Computed values

[r²SCAN] Ag9Cu in C2/m, +2% uniaxial strain along [001]: electronic density of states near the Fermi level (within about 0.2 eV) = 0.239 states/eV per atom, ΔE vs. the undeformed cell = 1.352 meV per atom, uniaxial normal stress (compression negative) = 1.141 GPa
[r²SCAN] BaLaO in P4/nmm: electronic density of states near the Fermi level (within about 0.2 eV) = 1.159 states/eV per atom
[OFR2] YCuZnIn₂ in I4mm, No. 107: electronic density of states near the Fermi level (within about 0.2 eV) = 0.409 states/eV per atom
[r²SCAN] Y₄LaSb₅ in I4/m, No. 87: electronic density of states near the Fermi level (within about 0.2 eV) = 0.109 states/eV per atom
[LDA (VWN)] Co₇Ag in Fm3̄m, No. 225: electronic density of states near the Fermi level (within about 0.2 eV) = 1.287 states/eV per atom, spin polarisation of the electronic states near the Fermi level = -78.05 %, largest atomic spin magnetic moment = 1.674 Bohr magnetons
[r2SCAN+D3(BJ)] VPtSe₂Te₂ in P3m1, No. 156: electronic density of states near the Fermi level (within about 0.2 eV) = 0.498 states/eV per atom, spin polarisation of the electronic states near the Fermi level = 60.92 %, largest atomic spin magnetic moment = 1.838 Bohr magnetons
[r2SCAN+rVV10] Nb2Fe3Mo in R-3m: electronic density of states near the Fermi level (within about 0.2 eV) = 1.240 states/eV per atom
[GGA-PBEsol] Ta₅In₃ in Cmmm, No. 65: electronic density of states near the Fermi level (within about 0.2 eV) = 0.561 states/eV per atom, G_VRH = 67.63 GPa, E_VRH = 178.6 GPa, polycrystalline Poisson's ratio ν (Hill average) = 0.321, polycrystalline longitudinal elastic wave velocity v_l = 4.283 km s⁻¹, polycrystalline shear wave velocity = 2.201 km s⁻¹
[r²SCAN] NbPt₅Pd₂ in I4/mmm, No. 139, at the lattice parameters of NbPt₅Cu₂: electronic density of states near the Fermi level (within about 0.2 eV) = 0.785 states/eV per atom
[r2SCAN+SOC] CaLaGeSn in Amm2, No. 38: electronic density of states near the Fermi level (within about 0.2 eV) = 0.625 states/eV per atom, average Fermi velocity = 3.180 10⁵ m/s
[LDA] Nb6InSn in Pm-3: electronic density of states near the Fermi level (within about 0.2 eV) = 1.543 states/eV per atom
[r²SCAN] CdHf₂Mo in P4/mmm, No. 123: electronic density of states near the Fermi level (within about 0.2 eV) = 0.681 states/eV per atom, average Fermi velocity = 3.913 10⁵ m/s
[BLYP] TaMo7 in P4/mmm, -0.8% uniaxial strain along [110] (remark: doubtful): electronic density of states near the Fermi level (within about 0.2 eV) = 0.550 states/eV per atom
[TPSS] Ta₂Se₃ in P2₁/m, No. 11, under uniaxial strain of +1.5% in the [100] direction, other dimensions fixed: electronic density of states near the Fermi level (within about 0.2 eV) = 0.428 states/eV per atom
[N12] Mo3Te2S2 in C2/m: electronic density of states near the Fermi level (within about 0.2 eV) = 0.711 states/eV per atom
[HSEsol] Au₆In in R3̄, No. 148: electronic density of states near the Fermi level (within about 0.2 eV) = 0.246 states/eV per atom